First-principles data

Formula & Space group & System & Method & Remark & Result \\
\hline
zinc-blende gallium arsenide & F4̄3m, cubic & nitrogen-selenium pair (N_{As}–Se_{As}), charge 0, spin 1/2, about Cs symmetry, nucleus: Ga with 4 As at 2.45 to 2.47 Å, 7.61 Å from the atom with the most spin, mean of 2 alike & HSE06 hybrid DFT & this charge is never the stable one; the cell is far too small for this state & net spin on the atom (in its Voronoi cell) 0.016 electrons; net s spin on the atom (in its PAW sphere) 0.009 electrons; net p spin on the atom (in its PAW sphere) 0.005 electrons \\
4H-silicon carbide & - & niobium-for-silicon substitution (Nb_{Si}), 4H polytype, charge 0, spin 1/2, on the quasi-cubic site of Si, about C1 symmetry, nucleus: Nb with 4 C at 2.02 to 2.12 Å, part of the defect and with the most spin & DD-PBE0 on HSE06 geometries & not fully relaxed & net spin on the atom (in its Voronoi cell) 0.667 electrons \\
hafnium silicate & I4₁/amd, tetragonal & aluminum-vacancy pair (Al_{Si}–V_{O}), charge 0, spin 1/2, about Cs symmetry, nucleus: Si with 4 O at 1.63 to 1.65 Å, 5.46 Å from the atom with the most spin & DD-PBE0 on HSE06 geometries & - & net spin on the atom (in its Voronoi cell) 0.004 electrons \\
anatase titanium dioxide & I4₁/amd, tetragonal & cobalt-for-titanium substitution (Co_{Ti}), charge 0, spin 1/2, about C2v symmetry, nucleus: Co with 6 O at 1.77 to 1.92 Å, part of the defect and with the most spin & HSE06 hybrid DFT & a lower, rearranged state exists & net spin on the atom (in its Voronoi cell) 0.937 electrons; net s spin on the atom (in its PAW sphere) 0.004 electrons; net p spin on the atom (in its PAW sphere) 0.012 electrons; net d spin on the atom (in its PAW sphere) 0.913 electrons \\
monoclinic HfO2 & P21/c & S on O's site next to W on Hf's site, charge -1, spin 3/2, on the O site with 3 Hf at a mean 2.08 Å, about C1 symmetry, nucleus: Hf with 6 O at 2.09 to 2.21 Å and 1 S at 2.40 Å, 4.39 Å from the atom with the most spin & PBEsol on HSE06 geometries & - & net spin on the atom (in its Voronoi cell) 0.032 electrons \\
diamond cubic silicon & - & gold-tin pair (Au_{Si}–Sn_{Si}), charge +1, spin 1, about C3v symmetry, nucleus: Sn with 3 Si at 2.54 Å and 1 Au at 2.70 Å, part of the defect, 2.7 Å from the atom with the most spin & HSE06 hybrid DFT & the ground state is unsure & net spin on the atom (in its Voronoi cell) 0.011 electrons; net s spin on the atom (in its PAW sphere) -0.003 electrons; net d spin on the atom (in its PAW sphere) 0.009 electrons; net f spin on the atom (in its PAW sphere) 0.001 electrons \\
diamond-cubic Ge & Fd-3m & interstitial vanadium (V, which isn't a vacancy), at the measured lattice, charge +2, spin 3/2, about Td symmetry, nucleus: Ge with 4 Ge at 2.44 Å, 5.02 Å from the atom with the most spin, mean of 4 alike & HSE06 hybrid DFT & - & net spin on the atom (in its Voronoi cell) 0.012 electrons; net s spin on the atom (in its PAW sphere) 0.003 electrons; net p spin on the atom (in its PAW sphere) 0.005 electrons \\
wurtzite AlN & P63mc & Hf on Al's site next to Zr on Al's site, charge +1, spin 1/2, about C1 symmetry, nucleus: Zr with 4 N at 2.04 to 2.10 Å, part of the defect and with the most spin & HSE06 hybrid DFT & - & net spin on the atom (in its Voronoi cell) 0.318 electrons; net s spin on the atom (in its PAW sphere) 0.025 electrons; net p spin on the atom (in its PAW sphere) 0.014 electrons; net d spin on the atom (in its PAW sphere) 0.152 electrons; net f spin on the atom (in its PAW sphere) 0.002 electrons \\
monoclinic zirconia & - & rhodium-for-zirconium substitution (Rh_{Zr}), charge 0, spin 1/2, about C1 symmetry, nucleus: Zr with 7 O at 2.06 to 2.28 Å, 3.41 Å from the atom with the most spin & r²SCAN on HSE06 geometries & - & net spin on the atom (in its Voronoi cell) 0.002 electrons \\
zinc-blende gallium phosphide & - & oxygen-tellurium pair (O_{P}–Te_{P}), charge +1, spin 1/2, about C1 symmetry, nucleus: Ga with 4 P at 2.36 Å, 3.87 Å from the atom with the most spin, the lower in isotropic coupling's size of 2 such & r²SCAN on HSE06 geometries & this charge is never the stable one & net spin on the atom (in its Voronoi cell) 0.021 electrons \\
bixbyite yttrium oxide & - & cobalt-for-yttrium substitution (Co_{Y}), charge -2, spin 1, on the Y site with 6 O at a mean 2.28 Å, about C1 symmetry, nucleus: Y with 6 O at 2.23 to 2.36 Å, 3.27 Å from the atom with the most spin & r²SCAN on HSE06 geometries & - & net spin on the atom (in its Voronoi cell) -0.023 electrons \\
beta-silicon nitride & - & carbon-silicon pair (C_{N}–Si_{N}), charge +1, spin 1/2, on the N site with 3 Si at a mean 1.73 Å and the N site with 3 Si at a mean 1.73 Å, about C1 symmetry, nucleus: Si with 3 N at 1.70 to 1.72 Å and 1 Si at 2.21 Å, 2.21 Å from the atom with the most spin & PBEsol on HSE06 geometries & this charge is never the stable one & net spin on the atom (in its Voronoi cell) 0.033 electrons \\